Simulation summary

SiH$_4$ adsorbate on a clean InP(110) substrate, coverage 0.68 per nm², intact; ωB97M-V//r²SCAN+rVV10 (remark: the same calculation in r2SCAN+rVV10 missed its lab check); E$_{ad}$ (negative values indicate attraction to the surface) -0.40 eV
Co(0001) with adsorbed C$_2$H$_2$; rev-vdW-DF2 (remark: this method missed its lab check); adsorption energy, with more negative values meaning stronger binding -2.94 eV; formation energy relative to CH$_4$(g) and H$_2$(g) 1.56 eV
HCl adsorbate on a hydroxylated TiO$_2$(001) anatase surface with a terminal OH coverage of 4.7 per nm², coverage 0.78 per nm², intact; RPA+rSE@PBEsol//r²SCAN+rVV10 (remark: not checked against measurements; the real surface's reconstruction is left out); E$_{ad}$ (negative values indicate attraction to the surface) -0.41 eV
HCl adsorbed on hydroxylated β-Ga$_2$O$_3$(010) with 5.8 terminal OH and 5.8 bridging OH per nm², coverage 0.73 per nm², intact; RPA@PBEsol//r²SCAN+rVV10 (remark: not checked against measurements; at best metastable, as a reacted form is lower in r2SCAN+rVV10); E$_{ad}$ (negative values indicate attraction to the surface) -0.31 eV